Computed values

Crystal  Space group  System  expt.  Method  Remark  Result
Cu2ZnSnSeTe3  Cm  -  -  PET-OMAD-S (machine-learned potential)  -  ΔE_f -0.21 eV/atom
aluminium monoxycarbide (Al2CO)  I-42d  (110)-oriented surface, 4.7 Å thick film  -  DFT (r2SCAN)  -  calculated min. direct gap 1.081 eV
Ta7Ir  Pm-3  neutral Ir vacancy defect (VIr), Ta-rich environment, 32 atoms per supercell  -  MS-PBEl  doubtful: it includes the strain energy of another functional's geometry  E_f 4.14 eV
Pd5Cu3  Cmmm  neutral Pd vacancy (site 3 of 3), 32-atom cell, Pd-rich  -  r2SCAN+D3(BJ)  -  E_f 1.51 eV
Cs4Cu2SbBi  Amm2  substitutional Zn impurity at the Cu site (ZnCu), 1 of 8 replaced  -  HLE16  -  total magnetization of the cell 0.997 μB; largest atomic spin magnetic moment 0.106 μB
ScSbTe  Pnma  (010) surface, 6.1 Å film  -  optPBE-vdW  -  electronic DOS in a window of about ±0.2 eV centered on the Fermi energy 0.625 states/eV per atom
Fe4Si5Ge3  C2  -  -  PET-OMat-S (machine-learned potential)  -  cell volume per atom 15.7 A^3/atom
PtNi2Cu5  I4/mmm  (100) surface, 7.2 Å film  -  MACE-MPA-0 (machine-learned potential)  -  E_surf 1.68 J/m^2
Ti2Zr2Se7Te  Pm  -  -  r2SCAN+rVV10  -  average nearest-neighbor distance around Zr (CN = 6) 2.691 Å
CaLa4Se5  I4/m  neutral Ca interstitial (Ca(i)), supercell size: 30 atoms  -  DFT (r2SCAN)  -  electronic DOS in a window of about ±0.4 eV centered on the Fermi energy 0.524 states/eV per atom
Zn2SiGeP4  I-4  -  -  DFT-LDA  -  effective mass of electrons 0.56 m0
Sc2Co2GeSi  P4mm  -  -  MACE-MPA-0 (machine-learned potential)  -  elastic constant C44 54.41 GPa; Poisson's ratio (Voigt–Reuss–Hill average) 0.263; longitudinal acoustic velocity (polycrystalline average) 5.768 km/s; speed of sound (shear waves, polycrystal) 3.270 km/s; Debye temperature from elastic wave velocities 431.1 K
Ti3Ru4Al  I4/mmm  (100)-oriented surface, 10.7 Å thick film  -  DFT (r2SCAN)  -  E_surf 2.76 J/m^2
RhNbSe2Te2  Pm  -  -  MVS  -  electronic DOS in a window of about ±0.4 eV centered on the Fermi energy 0.195 states/eV per atom
UPt  R-3m  -  UPt (CrB type, Cmcm): saturation moment per atom = 0.1 μB (approximate, magnetization)  hybrid DFT (HSE06)  -  net magnetic moment μ 0.67 μB per atom
Pb3ZnSTe3  Amm2  -  -  PET-OMAD-S (machine-learned potential)  -  Hill-averaged shear modulus G_H 16.62 GPa; Young's modulus (Voigt–Reuss–Hill average) 42.85 GPa; Poisson's ratio (Voigt–Reuss–Hill average) 0.289; longitudinal acoustic velocity (polycrystalline average) 2.755 km/s; speed of sound (shear waves, polycrystal) 1.500 km/s; Debye temperature from elastic wave velocities 158.6 K
Ta2Pt2AlIn  P-4m2  -  -  hybrid DFT (HSE06)  -  calculated band gap 1.36 eV
CaCuAs  I41md  neutral Cu-on-As antisite, 30-atom cell, from the pure elements  -  DFT-LDA  doubtful: it includes the strain energy of another functional's geometry  E_f 2.63 eV
MnBeSe2  P-4m2  -  -  SCAN  -  largest atomic spin magnetic moment 4.308 μB
L21 NbCo2Al  -  -  -  MACE-MPA-0 (machine-learned potential)  -  cell volume per atom 13.0 A^3/atom
SrGaSi  P-6m2  (11-20)-oriented surface, 16.6 Å thick film  -  hybrid DFT (HSE06)  -  WF 3.76 eV
CrMoAs2  Pmc21  (010)-oriented surface, 18.7 Å thick film  -  HSEsol  -  WF 3.23 eV
Ba2LaFe3O9  P-3m1  neutral Ba vacancy defect (VBa), 45-atom host supercell, chemical potentials taken from the elemental phases  -  DFT (PBEsol)  -  E_f 6.92 eV
Pt6AuSn  P4/mmm  substitutional Ga impurity at the Au site (GaAu), 1 of 4 replaced  -  hybrid DFT (HSE06)  -  electronic DOS in a window of about ±0.4 eV centered on the Fermi energy 0.660 states/eV per atom
MgHfFe4  F-43m  neutral Hf vacancy defect (VHf), 24-atom host supercell, chemical potentials taken from the elemental phases  -  SevenNet-l3i5 (machine-learned potential)  -  E_f 3.22 eV
TiMoSeTe3  P3m1  -  -  DFT (PBEsol)  -  electronic DOS in a window of about ±0.4 eV centered on the Fermi energy 0.462 states/eV per atom
4Hb-tantalum disulphide  -  substitutional I impurity at the S site (IS) (site 1 of 2), 1 of 24 replaced  -  DFT-LDA  doubtful: it includes the strain energy of another functional's geometry  substitution energy 0.85 eV
In4Al4As5PSb2  P1  -  -  DFT (PBEsol)  doubtful: the gap is so narrow that the bands may be crossed or inverted  calculated band gap 0.14 eV
Zr3Ta2AlC2  P3m1  (11-20) surface, 7.9 Å film  -  DFT (r2SCAN)  -  E_surf 2.33 J/m^2
SrRh2SiGe  I4mm  substitutional As impurity at the Ge site (AsGe), 1 of 5 replaced  -  DFT (r2SCAN)  -  substitution energy -0.22 eV
ScZrN2  P4/mmm  -  -  PET-OMat-S (machine-learned potential)  -  cell volume per atom 11.8 A^3/atom
chalcopyrite copper aluminium ditelluride  -  substitutional Nb impurity at the Cu site (NbCu), 1 of 8 replaced  -  MS-B86bl  doubtful: it includes the strain energy of another functional's geometry  substitution energy 2.82 eV